Formula	Space group	Case	Functional	Computed band gap [eV]
BaSrFeH₆	F-43m, cubic	lattice fixed to that of BaCaFeH₆	LDA	1.01
B₄N₃P	Cm, monoclinic	-0.75% biaxial strain parallel to (001)	r2SCAN	1.51
NaLiO8Cl2	Amm2	+2.4% biaxial strain in the (100) plane, other dimensions held	HSE03	7.00
Pb₅CdTe₆	C2/m, monoclinic	-	PBE	0.67